Calculated properties

| formula | symmetry | case | theory | remark | log10 of the fluorine solubility (atoms per host atom) at 100 °C | log10 of the fluorine solubility (atoms per host atom) at 400 °C | log10 of the fluorine solubility (atoms per host atom) at 800 °C |
|---|---|---|---|---|---|---|---|
| Ti5Si3 | P63/mcm | interstitial F, under 1 bar each of HF and H2, if no compound forms | r2SCAN meta-GGA | not checked against measurements; beyond the dilute limit, so only a formal value | 14.9 | 6.0 | 1.9 |
| V | Im-3m | F trapped at a vacancy, vacancies in equilibrium, under 1 bar each of HF and H2, if no compound forms | PBEsol on rescaled r2SCAN geometries | not checked against measurements; run without spin, though r2SCAN would give the crystal moments | -28.6 | -17.6 | -12.4 |
| tetragonal ruthenium oxide (RuO₂) | P4₂/mnm | F interstitial, p(HF) = p(H₂) = 1 bar, assuming no compound formation | r2SCAN meta-GGA | not checked against measurements; run without spin, though r2SCAN would give the crystal moments | -65.4 | -38.1 | -25.3 |
| hexagonal tantalum boride (TaB₂) | P6/mmm | F interstitial, p(HF) = p(H₂) = 1 bar, assuming no compound formation | RPBE on rescaled r2SCAN geometries | not checked against measurements; the real crystal is probably full of vacancies, unlike this ideal one | -90.7 | -52.4 | -34.6 |